{"formula": "monoclinic P21/c ZrO2 with 18.8% cation-site Ho doping and 4.69% of O sites vacant for charge compensation", "case": "fully relaxed, single Zr26Ho6O61 SQS", "xc": "r2SCAN+rVV10", "Bader charge of Ho (average) [e]": 2.20, "Bader charge of Zr (average) [e]": 2.67, "Bader charge of O (average) [e]": -1.35}